Calculated properties

At the DFT-PBEsol level, Ba1 Cs1 S6 Ta2 (space group Cm, no. 8) shows a total magnetic moment per atom of 0.00 Bohr magnetons per atom. At the DFT-r2SCAN level, Cu6 O8 Sc1 (space group Fm-3m, no. 225) shows a V/N of 12.5 Å3/atom.